crystal & space group & system & functional & ionization energy [eV] \\
\hline
tetragonal Cd2GeP4Sn (100) surface & I-4, no. 82 & t_film = 5.8 Å & HSE06 hybrid DFT & 5.09 \\